Calculated properties

Compound	Case	Method	Remark	⁵³Cr isotropic hyperfine parameter a [MHz]	Chromium-53 anisotropic hyperfine coupling T (A∥ = a_iso + 2T) [MHz]
rutile SnO2	Sn-site Cr (Cr_Sn), charge -1, spin 3/2, about D2h symmetry, nucleus: Cr with 6 O at 2.02 to 2.03 Å, part of the defect and with the most spin	r2SCAN on HSE06 geometries	transition-metal guests' couplings missed their lab check; the orbital term is left out, and may be large; in a test radical the isotropic part was over 25% off the all-electron value	29.1	0.91
aluminum nitride AlN	Al-site Cr (Cr_Al), charge -2, spin 5/2, about C3v symmetry, nucleus: Cr with 4 N at 2.13 to 2.15 Å, part of the defect and with the most spin	r2SCAN on HSE06 geometries	transition-metal guests' couplings missed their lab check; the orbital term is left out, and may be large; in a test radical the isotropic part was over 25% off the all-electron value	12.4	-0.09